WC gives BaV2SnO6 in P4/mmm (remark: doubtful: it includes the strain energy of another functional's geometry) a formation enthalpy of -2.55 eV/atom. PBEsol+D3 predicts that Cd<sub>6</sub>S<sub>2</sub>SeTe<sub>3</sub> in #156 (remark: doubtful: it includes the strain energy of another functional's geometry) has a formation enthalpy of -0.37 eV/atom. optB88-vdW gives GaMnPdHf in #216 a density of states within about 0.2 eV of the Fermi energy of 0.315 states/eV per atom and an average Fermi velocity of 2.146 10⁵ m/s. DFT-HSE06 gives Ga<sub>5</sub>OsU in #123 a calculated band gap of 0.00 eV. B1WC predicts that Zn<sub>2</sub>OS in #122 has a calculated minimum direct energy gap of 2.348 eV. vdW-DF2 gives InAlCl6 in C2 a G<sub>H</sub> of 9.21 GPa, a VRH Young's modulus of 23.92 GPa and a Voigt-Reuss-Hill Poisson ratio ν<sub>VRH</sub> of 0.299. MACE-MPA-0 (machine-learned potential) gives MgMn4S3Se2 in R3m (on the lattice of MgCd4S3Se2) a compression modulus of 35 GPa. sX-LDA gives LaLi<sub>2</sub>KBr<sub>6</sub> in #146 a calculated band gap of 5.20 eV. DFT-PBEsol gives PbSi<sub>5</sub> in #42 (at 0.5 GPa) an atomic volume of 23.8 Å³ per atom. DFT (LDA) gives a sheet of NbSe<sub>2</sub>Cl<sub>2</sub> (+1% uniaxial strain in its plane, at right angles to a shortest lattice vector) a CBM depth below vacuum of 4.37 eV. PBEsol+DMFT gives NiTa2Br12 in P-1 a largest paramagnetic-state d-shell local moment at long times of 1.869 μ_B and a largest unscreened (instantaneous) d-shell local moment of 1.909 μ_B. MACE-MPA-0 (machine-learned potential) predicts that W<sub>3</sub>CrTa<sub>4</sub>N<sub>4</sub> in #107 (-1.5% biaxial strain in the (001) plane) has an atomic volume of 11.9 Å³ per atom. PBE0 gives In<sub>3</sub>Hg<sub>2</sub>Li<sub>3</sub>Se<sub>8</sub> in #81 a calculated minimum direct energy gap of 2.342 eV. HSEsol predicts that HfMo6P4 in P-6m2 has a density of states within about 0.4 eV of the Fermi energy of 0.466 states/eV per atom. PET-OMAD-S (machine-learned potential) predicts that In6N4PAs in P3m1 has a formation enthalpy of 0.08 eV/atom. DFT-PBEsol gives KCN<sub>5</sub>O<sub>2</sub> in #9 (-1.5% biaxial strain in the (001) plane) (remark: doubtful) a m<sub>e</sub>* of 5.47 mₑ.